We ran GGA-PBE on In2GaScAl2N6 (Cm) and found that its energy of mixing ΔE_mix (reference states: In2GaAl3N6 and In2GaSc3N6, both in space group P31m) is -8.450 meV/atom and its harmonic mean of the directional hole effective masses is 0.606 m0.